DFT results

crystal; method; remark; result
a-La0.5Ta0.5O1.71N0.19/InGaAs2 interface; r²SCAN with hybrid band edges; "a learned potential made the glass; this method failed its lab check"; "conduction band offset (barrier for electrons) 2.532 eV; valence band offset (barrier for holes) 1.879 eV"
R-3m B13C2(0001) grown on P21/c MoO2(010); r²SCAN+rVV10; -; "ideal work of separation (W_sep) 4.12 J/m²; minimum distance across the interface d_min 1.41 angstrom; work function difference (B13C2 minus MoO2) -0.80 eV"